low-density amorphous InGaZnO4 (4.75 g/cm³), O atom (bonded to 2 In and 1 Ga; 3.79 Å from the defect) at interstitial H (charge -1; as H on metal; nearest metals In at 1.8 Å, Ga at 3.0 Å, Ga at 3.0 Å, In at 3.0 Å and Zn at 3.1 Å) / HSE06 on r2SCAN geometries (remark: such values missed their lab check; a learned potential made the glass; usually not the lowest form at this charge) / nuclear quadrupole coupling constant C_Q of ¹⁷O 4.75 MHz
InMe3 adsorbed on bare monoclinic HfO2(001), coverage 0.95 per nm², intact / rev-vdW-DF2//r2SCAN+rVV10 (remark: not checked against measurements; the surface is metastable, as it has a lower form) / energy of adsorption, negative when adsorption is favorable -1.30 eV
amorphous SiO2 with 4.1 OH per nm², reaction SiMe(NMe2)3 → SiC7H21N3(H)* (in which the surface's O-H bond parts, with what it took from the surface in brackets; SiMe(NMe2)3 = tris(dimethylamino)(methyl)silane), 1.45 nm² cell / HSE06-D3(BJ)//r2SCAN+rVV10 (remark: r2SCAN+rVV10 missed its lab check on barriers; one patch of a glass that a learned potential made; the adsorbed and transition states count from slightly different forms of the surface; the reference surface relaxed to a lower form; the slab has a lower form) / activation barrier relative to the adsorbed state 0.26 eV
bare Ru(0001), reaction MoO2Cl2 → MoO2Cl* + Cl* at a full inhibitor layer of pyridine (bound by pyridine → pyridine*; 2.5 per nm²), less one molecule per cell,, 1.57 nm² cell, gas at 10 Pa / transition-state theory on rev-vdW-DF2//r2SCAN+rVV10 (remark: not checked against measurements; an upper limit; with estimated vibrations) / decadic logarithm of the reaction probability per incident molecule at 400 °C 0.0